DFT results

We ran HSE06 on InAuCu2S4 (space group I-42m, No. 121) and found that its calculated band gap is 0.00 eV.
When Pd8Mn2Hf (space group C2/m, No. 12) is calculated with r2SCAN, the calculated band gap is 0.00 eV.
We ran HSE06 on CsPaS3 (space group Pm-3m) and found that its calculated band gap is 2.09 eV.
We ran HSE06 on CrNa3H6 (space group R-3, No. 148) and found that its calculated band gap is 4.70 eV.